Computed values

4H-SiC, nearest-neighbor B_{C}–Oᵢ pair, 4H polytype, charge 0, spin 1/2, on the hexagonal site of C, about Cs symmetry; HSE06 (remark: this charge is never the stable one); combined contribution of all boron atoms to the net spin magnetisation: 0.43 electrons; combined contribution of all carbon atoms to the net spin magnetisation: 0.23 electrons; combined contribution of all oxygen atoms to the net spin magnetisation: 0.09 electrons; combined contribution of all silicon atoms to the net spin magnetisation: 0.25 electrons